decomposition SiCl2I2* → SiClI2* + Cl* over Si-terminated IrSi(011), indexed with b < a < c; RPBE//rev-vdW-DF2 (remark: only an estimate, as no saddle converged; the reactant is unbound in this method, so this means little); activation barrier from the adsorbed reactant 0.78 eV
Si(100)-2×1 fully covered by H–Si–Si–OH dimers with the same orientation along the row, MoO2Cl2 adsorbed on a full inhibitor layer of (dimethylamino)trimethylsilane (bound by SiMe3(NMe2) + H* → SiC3H9* + C2H7N; 3.4 per nm²), less one molecule per cell,, 1.18 nm² surface unit cell, gas-phase pressure of 10 Pa; transition-state theory on rev-vdW-DF2//r²SCAN+rVV10 (remark: not checked against measurements; with estimated vibrations); log10 of the equilibrium fractional coverage by the intact molecule, ignoring reactions (400 °C) -9.1
product complex of the gas-phase reaction Si(CH3)2(N(CH3)2)2 + B(OH)(OSiH3)2 → Si(CH3)2(N(CH3)2)(OB(OSiH3)2) + HN(CH3)2, singlet; second reactant: a molecular model of boron's hydroxyl; surface modeled: silica; ωB97X-D3(BJ); H-N distance (bond that the reaction forms) 1.03 Å; H-N Mayer bond order (bond that the reaction forms) 0.89
W(110) (clean surface), reaction [C2H3O2]* + Hf(NO3)4 → NO3* + [C2H3O2]Hf(NO3)3* at a full inhibitor layer of acetic acid (bound by AcOH → C2H3O2* + ½ H2; 7.4 per nm²), slab cell with a surface area of 1.48 nm²; rev-vdW-DF2//r²SCAN+rVV10 (remark: not checked against measurements; from a constrained structure, not a true saddle); transition-state energy (relative to the separated reactants) 3.79 eV
the gas-phase dissociative ionization e⁻ + EtPO3H2 → CH3CHP(O)(OH)2 + H⁺ + 2 e⁻, parent molecule: ethylphosphonic acid; PBE0-D3(BJ)//ωB97X-D3(BJ) (remark: not checked against measurements); thermochemical threshold energy at 0 K 17.68 eV
alpha-GaN, complex formed by a B substitutional on Ga and a vacancy on the Ga sublattice, charge -1, spin 1, about C1 symmetry, nucleus: N with 1 B at 1.60 Å and 2 Ga at 1.99 to 2.00 Å, with the most spin; DD-PBE0 on HSE06 geometries; isotropic ¹⁴N hyperfine coupling a 16.7 MHz; axial ¹⁴N hyperfine coupling b (A∥ = a + 2b) 19.3 MHz; quadrupole coupling eQVzz/h of ¹⁴N 3.57 MHz; net spin on the atom (in its Voronoi cell) 0.823 electrons
HfSiO4 (I41/amd), Sn on Si's site; r²SCAN with HSE06 band edges (remark: such peaks were too low in GaN); emission peak if radiative (hole capture at charge -2) 3.80 eV
aqueous conversion of [WO2(C2H4O2)(OH)2(H2O)] (distorted octahedral, singlet, ligand bound by 1 carboxyl O, protonated at carboxyl O) to [WO2(C2H3O2)(OH)(H2O)] (octahedral, singlet, ligand bound by 2 carboxyl O), balanced by liquid water; ligand, in any protonation state: acetate; ωB97M-V/SMD//B3LYP-D4 with no outer waters (remark: not checked against measurements); standard Gibbs energy change at 25 °C -1.4 kJ/mol
amorphous SiO2 with 4.1 OH per nm², reaction PH2(tBu) → C4H10P* + H* (by P-H scission, with the H going to the surface's O, opening one of the surface's Si-O bonds; PH2(tBu) = (tert-butyl)phosphine), 1.45 nm² cell, gas at 10 Pa; transition-state theory on r²SCAN+rVV10 (remark: this method missed its lab check on sticking probabilities; a lower path may exist; one patch of a glass that a learned potential made; the slab has a lower form; with estimated vibrations); Arrhenius activation energy of the reaction from the adsorbed state (250 °C) 2.48 eV; log10 of the prefactor of the reaction from the adsorbed state in s⁻¹ (250 °C) 11.2; log10 of the rate constant of the reaction from the adsorbed state in s⁻¹ (250 °C) -12.7; log10 of the reverse rate constant in s⁻¹ (250 °C) 1.5; log10 of the forward rate per site in s⁻¹, ignoring the reverse reaction (250 °C) -18.0
a-InGaZnO4 (cooling rate 270 K/ps), O atom (bonded to 2 In and 1 Ga; 3.07 Å from the defect) at interstitial H (charge +1; as a hydroxyl; nearest metals Zn at 2.6 Å, In at 2.6 Å, In at 2.7 Å, Ga at 3.4 Å and Ga at 3.4 Å); HSE06 on r²SCAN geometries (remark: such values missed their lab check; a learned potential made the glass); quadrupole coupling C_Q of ¹⁷O 5.78 MHz
CH3CH2O* → CH3CHO* + H* on Mo(110); RPBE//rev-vdW-DF2 (remark: not checked against measurements); reaction energy (each species adsorbed separately) 0.03 eV
bare rutile SnO2(110); HSE06//r²SCAN+rVV10 (remark: a thin slab's edges, which may be those of its other face); valence band maximum relative to the vacuum level -8.64 eV; conduction band minimum relative to the vacuum level -6.22 eV
the aqueous equilibrium [Ni(H2O)6]²⁺ + C6H5O⁻ ⇌ [Ni(C6H5O)(H2O)5]⁺ + H2O, ligand, in any protonation state: phenolate; ωB97M-V/C-PCM//B3LYP-D4 with no outer waters (remark: the same calculation in ωB97M-V/SMD missed its lab check); log10 of the binding constant at 25 °C 12.1
bare RuAl(110) surface, surface Al atom (bonded to 6 Ru and 4 Al, and to Si of the adsorbate; 0.1 Å below the adsorbate-free surface's top heavy atom) beside reacted SiMeCl3 (split into CH3Si (on Al and Ru) and 3 × Cl (on Al and Ru)), adsorption density 1.00 nm⁻²; r²SCAN ΔSCF on r²SCAN+rVV10 geometries (remark: its lab check passed, but had no case like this; other products may be lower); core-level Al 2p3/2 binding-energy shift (relative to the substrate's own line) 0.32 eV; initial-state part of the Al 2p3/2 shift (relative to the substrate's own line) 0.46 eV; final-state (screening) part of the Al 2p3/2 shift (relative to the substrate's own line) -0.14 eV
wurtzite AlN alloyed with Sc at 8.33% of the cation sites, biaxially strained (-2%) (0001) film, single Al44Sc4N48 SQS, coherent polarization reversal through the layered hexagonal phase; DFT (LDA); spontaneous polarization (half the charge switched along c) 141.1 μC/cm²
butanal adsorbed on β-Si3N4(0001) with 6.0 NH2 and 6.0 NH per nm², coverage 0.67 × 10¹⁴ cm⁻², molecular state; rev-vdW-DF2//r²SCAN+rVV10 (remark: not checked against measurements; at best metastable, as a reacted form is lower in r2SCAN+rVV10); adsorption energy (negative if bound) -0.45 eV
thermal ALD of CoAl on Al/Co-terminated CoAl(110) using sequential pulses of Co(iPr-dad)2, Al(CH3)3 and H2, doses: 10 Pa for 2 s then 100 Pa for 10 s then 100 Pa for 10 s, with 5 s purges, iPr-dad: 1,4-diisopropyl-1,4-diazabutadiene; a mean-field microkinetic model on r²SCAN+rVV10//rev-vdW-DF2 (worse than guessing on published processes) (remark: this model missed its lab check; the model has no sink for the precursor's carbon, so any that stays limits growth; the slab's lower magnetic state isn't used; no growth of CoAl; that may be false, as this functional puts deposition too far uphill); net Al growth per cycle (100 °C) 0.00 atoms/nm²; net Co growth per cycle (100 °C) 0.00 atoms/nm²
o-HfO2 (Pca21, no. 29), P substitutional on O, site 4a, local environment Hf: 3, O: 1, mean bond length at the site 2.21 Å; DFT-HSE06 (remark: a further charge may be stable; not checked against measurements); highest stable charge 7 e; lowest stable charge -1 e
non-crystalline In–Ga–Zn oxide with [In]:[Ga]:[Zn] = 2:1:2, In atom (bonded to 6 O; 2.66 Å from the defect) at interstitial H (charge +1; as a hydroxyl; nearest metals Ga at 2.4 Å, In at 2.4 Å, In at 2.7 Å, Zn at 2.8 Å and Zn at 3.0 Å); DFT-r2SCAN (remark: such values missed their lab check, which had only other elements; a learned potential made the glass; the sign means little, as η is near 1); quadrupole coupling C_Q of ¹¹⁵In 139 MHz; field-gradient asymmetry η 0.99
Co(0001) (clean surface), reaction Mo(NMe2)4 → C8H23MoN4* + H* (by C-H scission; Mo(NMe2)4 = tetrakis(dimethylamido)molybdenum), slab cell with a surface area of 0.84 nm²; r²SCAN+rVV10 (remark: this method missed its lab check on barriers; crowded by its periodic images); activation barrier (from the adsorbed state) 0.69 eV; transition-state energy (relative to the separated reactants) -2.24 eV
Au on Pd's site in amorphous Pd78Cu6Si16, mean over sites; PBEsol on r²SCAN geometries (remark: the same calculation in r2SCAN missed its lab check; a learned potential made the glass; some hops end in hardly any well; sites were chosen for an easy hop of the host's atom); activation energy of the vacancy hop relative to Pd's own (barrier difference less binding) -0.19 eV
Te-doped GaAs (F-43m, 8.1×10²⁰ cm⁻³, 3.7% of As sites substituted), periodic charge-neutral doping, pristine r2SCAN lattice constants, SOC not included; DFT-r2SCAN (remark: the same calculation in HSE06 missed its lab check; the sampled k-points may miss some valleys); Fermi level above the valence band edge 1.706 eV; rise of the absorption edge 0.824 eV; optical effective mass of the electrons 0.205 m_e; unscreened plasma energy 2.34 eV
HfZrO4 (Pc, no. 7), Al substitutional on Hf, polar orthorhombic phase, Hf and Zr in alternate (001) planes, charge +1, spin 1, about C1 symmetry, nucleus: O with 1 Al at 1.94 Å, 1 Zr at 2.41 Å and 1 Hf at 2.57 Å, with the most spin; DFT-HSE06 (remark: a lower, rearranged state exists); principal ¹⁷O hyperfine value (smallest in size) 34.5 MHz; principal ¹⁷O hyperfine value (middle in size) 39.3 MHz; principal ¹⁷O hyperfine value (largest in size) -156 MHz; core-polarization part of the isotropic ¹⁷O hyperfine coupling 57.1 MHz
the gas-phase oxidative addition Ru(CO)3 + SiH4 → RuH(SiH3)(CO)3; ωB97M-V//ωB97X-D3(BJ) (remark: this method missed its lab check on transition metals' reaction enthalpies); reaction enthalpy at 298 K -169.1 kJ/mol; Gibbs energy of reaction at 100 °C and 1 bar -113.7 kJ/mol; Gibbs energy of reaction at 200 °C and 1 bar -98.6 kJ/mol; Gibbs energy of reaction at 300 °C and 1 bar -83.7 kJ/mol; Gibbs energy of reaction at 400 °C and 1 bar -68.9 kJ/mol
dissociative attachment process e + HfF2(OH)2 → F⁻ + HfF(OH)2 in the gas phase; r²SCAN-D4//ωB97X-D3(BJ) (remark: not checked against measurements); thermochemical threshold energy at 0 K 3.61 eV
layered hexagonal (held flat) Al0.75Sc0.25N with Y on 8.33% of the cation sites, clamped to the wurtzite phase's (0001) plane at +1% biaxial strain, one quasi-random Al32Sc12Y4N48 cell; r²SCAN+rVV10 (remark: not checked against measurements); energy relative to the wurtzite film 213.8 meV per formula unit
SiH2 adsorbed on Si-terminated HfSi(210) (axes b < c < a); optB88-vdW//rev-vdW-DF2 (remark: the same calculation in rev-vdW-DF2 missed its lab check); formation energy (against SiH4(g) and H2(g)) -0.65 eV
(3-dimethylaminopropyl)dimethylindium adsorbed on bare wurtzite ZnO(10-10), coverage 0.75 × 10¹⁴ cm⁻², molecular state; ωB97M-V//r²SCAN+rVV10 (remark: not checked against measurements; partly dissociated, with a bond stretched by over 18%); adsorption energy (negative if bound) -2.40 eV
surface reaction CHCHCH_ads → C2H2_ads + CH_ads at the Al/Ni-terminated (110) surface of NiAl; harmonic transition-state theory on optB88-vdW//rev-vdW-DF2 (remark: the same calculation in rev-vdW-DF2 missed its lab check on barriers); log10 of the forward rate constant in s⁻¹ (200 °C) 2.2; log10 of the forward rate constant in s⁻¹ (300 °C) 4.1; log10 of the forward rate constant in s⁻¹ (400 °C) 5.4; log10 of the backward rate constant in s⁻¹ (300 °C, per site at unit coverages) 4.4
the gas-phase reaction GeEt4 + NH3 → GeEt3(NH2) + C2H6; ωB97M-V//PBE0-D3(BJ) (remark: not checked against measurements; the barrier from the reactants' complex may be much higher); activation enthalpy at 298 K (one step, from separated reactants) 232.0 kJ/mol; Gibbs energy of activation at 298 K and 1 bar (one step, from separated reactants) 275 kJ/mol; Gibbs energy of activation at 500 K and 1 bar (one step, from separated reactants) 303 kJ/mol; Gibbs energy of activation at 700 K and 1 bar (one step, from separated reactants) 331 kJ/mol
Si dangling bond bonded to two Si atoms and one Ge atom near the interface of a HfO2/SiO2 gate stack on strained Si0.75Ge0.25(001), Si0.75Ge0.25 at the in-plane lattice constant of Si, 0.4 Å into the Si0.75Ge0.25 from interface 1, the upper (001) face of Si0.75Ge0.25 against SiO2, total charge 0, reaction: Si• + H2 → Si-H + H; r²SCAN+rVV10 (remark: one path at one site in one model; the released atom ends up bonded, not free; the same calculation in HSE06 missed its lab check); energy of the initial state relative to the neutral dangling bond alone and H2 in the gas -0.35 eV; reaction energy from separated reactants to separated products 1.18 eV
silicon on the indium site with added hydrogen near the interface of a-Al2O3 on a-In3GaZn2O8, 2.3 Å deep in a-In3GaZn2O8, measured from interface 1; DFT-r2SCAN (remark: one site in one model; this method missed its lab check); O-H bond length (charge state +2) 0.987 Å; harmonic O-H stretch wavenumber (charge state +2) 3269 cm-1; anharmonic O-H stretch wavenumber (charge state +2) 2960 cm-1; harmonic O-D stretch wavenumber (charge state +2) 2380 cm-1; anharmonic O-D stretch wavenumber (charge state +2) 2217 cm-1